DFT results

tetragonal PbZr0.5Ti0.5O3(001) film (space group P4mm) between two short-circuited SrO-terminated SrVO3(001) electrodes, 17 cation planes thick, ending in (Zr,Ti)O2, ordered alloy, cubic perovskite SrVO3 strained to fit the film, abrupt single-domain model, at the interface that the polarization points away from / r²SCAN+rVV10 (remark: not checked against measurements) / 2D density of Zr(film)···O(electrode) close contacts 3.1 per nm² / min. contact length (film Zr to electrode O) 2.25 Å / mean contact distance d(Zr_film–O_electrode) 2.25 Å / 2D density of Ti(film)···O(electrode) close contacts 3.1 per nm² / min. contact length (film Ti to electrode O) 2.31 Å / mean contact distance d(Ti_film–O_electrode) 2.31 Å